[rev-vdW-DF2] CH₃CHCHCH₂ adsorbed on the Ir (111) facet: shortest C-Ir distance (adsorbate C, surface Ir) = 2.13 angstrom, longest C–C bond in the adsorbed species = 1.51 angstrom
[rev-vdW-DF2] Al(CH₃CH(CH₂)CH₃)3F adsorbed on the Al/Ir-terminated IrAl(110) surface (remark: a bond is so stretched that an adsorbate may be little more than its pieces): shortest C-Ir distance (adsorbate C, surface Ir) = 2.20 angstrom, shortest F-Al distance (adsorbate F, surface Al) = 1.95 angstrom, longest C–C bond in the adsorbed species = 1.54 angstrom, intramolecular Al–C bond length of the adsorbed species = 1.97 angstrom, intramolecular Al–F bond length of the adsorbed species = 1.77 angstrom